Computed values

An H atom (neighbours Zn at 1.63 Å (which has 3 O), Zn at 1.68 Å (4 O); nearest O at 2.54 and 2.59 Å) at interstitial H (charge -1; as H on metal; nearest metals Zn at 1.6 Å, Zn at 1.7 Å, In at 3.2 Å, In at 3.2 Å and Ga at 3.3 Å) in amorphous InGaZnO4 (a-InGaZnO4) was studied in r2SCAN meta-GGA (remark: such values missed their lab check, which had only other elements; a learned potential made the glass; usually not the lowest form at this charge), where its NQCC C_Q for ²H equals 0.071 MHz and its quadrupole asymmetry parameter η equals 0.34.